Computed values

At the r2SCAN meta-GGA level, an unsupported (0001) film with a thickness of 3.02 nm, made of molybdenum phosphide (#187) (conduction along [1-100] at 300 K, 19 layers of atoms, each face ending in molybdenum) (remark: not checked against measurements) shows a ballistic conductance per unit width at E − EF = -0.2 eV of 22.3 G₀/nm, a ballistic conductance per unit width at E − EF = -0.1 eV of 23.4 G₀/nm, a ballistic conductance per unit width at E − EF = +0.1 eV of 20.3 G₀/nm and a ballistic conductance per unit width at E − EF = +0.2 eV of 20.0 G₀/nm.
At the PBE0-D3(BJ) level, the gas-phase reaction Si(NMe2)3(OMe) → Si(NMe2)3 + OMe shows a Si-O bond distance to the departing ligand in the reactant complex of 1.649 Å, a summed Wiberg-Mayer bond order to the departing ligand of 0.73, a relaxed force constant of the dissociating bond of 435 N/m, a sum of Bader atomic charges over the leaving ligand in the reactant of -0.84 e and an electronic bond dissociation energy without fragment relaxation of 501 kJ mol⁻¹.